DFT results

* monoclinic MgZnSe2 (Cm), under +0.8% of biaxial strain in the (10-10) plane ({211} on the underlying cubic axes): PBEsol lattice constant a 7.014 Å, lattice constant b 4.112 Å, lattice constant c 13.75 Å
* monoclinic CoCr2Se4 (C2/m), (110)-oriented surface, 6.8 Å film: r2SCAN density of states within about 0.2 eV of the Fermi level 0.271 states/eV per atom, spin polarisation near the Fermi level 88.95 %, largest spin moment on one atom 3.148 μB
* Pd5AuCu4 (Amm2): EAM (force field) (remark: doubtful: it relaxed to a cell whose proportions differ from the given one's by over 8%) volume 13.9 Å³/atom
* Ba4BiSe2 (I41/amd), neutral Se vacancy, 28-atom cell, from the pure elements: r2SCAN+SOC formation energy 4.93 eV
* LiEuO2 (Pnma), (100) surface, 11.3 Å film: HSE06 ionization potential 6.18 eV
* CrMn2SbO6 (P21/c), neutral Mn vacancy, 40-atom cell: HSE06 (remark: not the ground state) calculated gap between filled and empty levels 1.541 eV, net spin moment of the cell 45 μB, largest spin moment on one atom 4.405 μB
* orthorhombic CoPd2 (Immm): r2SCAN density of states within about 0.2 eV of the Fermi level 0.626 states/eV per atom, mean Fermi velocity 4.818 10⁵ m/s, spin polarisation near the Fermi level -60.55 %, largest spin moment on one atom 2.247 μB
* cubic BeZn3S4 (P-43m): LDA calculated widest gap near the Fermi level 2.608 eV, calculated gap between filled and empty levels 2.608 eV
* tetragonal Sr2CoAuN (P4/mmm), iron-on-gold substitution, 1 in 6: PBEsol density of states within about 0.4 eV of the Fermi level 0.559 states/eV per atom, spin polarisation near the Fermi level -22.80 %, net spin moment of the cell 2.696 μB, largest spin moment on one atom 2.896 μB
* NbW3Mo2 (Imma), (110) surface, 6.1 Å film: HISS (remark: doubtful: it includes the strain energy of another functional's geometry) surface energy 4.13 J/m2
* TiTaNbMo6 (Fmm2), Hf substituting for Nb, 1 in 4: r2SCAN+SOC (remark: doubtful: it includes the strain energy of another functional's geometry) substitution energy 0.50 eV
* monoclinic Y3Sc5N8 (Cm), carbon-on-nitrogen substitution (site 4 of 8), 1 in 16: HSE06 calculated widest gap near the Fermi level 0.509 eV, calculated gap between filled and empty levels 0.000 eV
* cubic TaRhCu4 (F-43m), platinum-on-rhodium substitution, 1 in 4: r2SCAN-L density of states within about 0.4 eV of the Fermi level 0.418 states/eV per atom
* trigonal LaAl2C2 (P-3m1), neutral carbon vacancy defect, 30-atom cell: MS-PBEl density of states within about 0.4 eV of the Fermi level 0.259 states/eV per atom
* monoclinic SrMg3ZnO5 (Cm): PBEsol (remark: doubtful) hole mass (harmonic mean over directions) 2.148 m_e
* tetragonal Mg2YSnN (P4/mmm), neutral interstitial magnesium, 30-atom cell, from the pure elements: mBEEF (remark: doubtful: it includes the strain energy of another functional's geometry) formation energy 3.21 eV
* monoclinic TlHfSe2Cl (P21/m): PBEsol bulk modulus 23 GPa
* cubic CoGaSn (F-43m), lead-on-gallium substitution, 1 in 8: r2SCAN substitution energy 1.21 eV
* tetragonal Ba2PdAu3Zn4 (P-4m2), neutral gold-on-zinc antisite (site 3 of 3), 30-atom cell, from the pure elements: MACE-MPA-0 (machine-learned potential) formation energy 0.04 eV
* tetragonal Ca2Au3Zn4Al (P-4m2), neutral aluminum-on-gold antisite (8-fold site), 30-atom cell, from the pure elements: PET-MAD-S 1.6 (machine-learned potential) formation energy 0.32 eV
* Mg2LaZn2Sn2 (R-3m): MACE-MPA-0 (machine-learned potential) lowest optical phonon at the zone centre (negative if imaginary) 61.30 cm⁻¹
* NbMoSe2Te2 (P-6m2), Fe substituting for Nb, 1 in 4: PBEsol density of states within about 0.4 eV of the Fermi level 0.418 states/eV per atom
* triclinic ZnIn3AsSe4 (P1), hafnium-on-indium substitution (site 2 of 3), 1 in 12: HSE06 (remark: doubtful: it includes the strain energy of another functional's geometry) substitution energy 0.00 eV
* tetragonal Sc2Ag3 (I4/mmm), (110)-oriented surface, 9.8 Å film: OFR2 (remark: doubtful: it includes the strain energy of another functional's geometry) surface energy 1.23 J/m2